Within rev-vdW-DF2, the band of the rock of CH3 bonded to Si (the 2nd highest in wavenumber of 3 such; one mode per cell) at the reacting site after the step O-H* + SiMe3(OEt) → O-SiMe2(OEt)* + CH4 on hydroxylated α-cristobalite SiO₂(101) (single silanols, 4.9 OH/nm²) (cell area 1.6 nm²) (remark: not checked against measurements; the product may have lower forms) is found to have an infrared intensity I⊥ (per cell, field perpendicular to the surface plane) of 2.8 km/mol.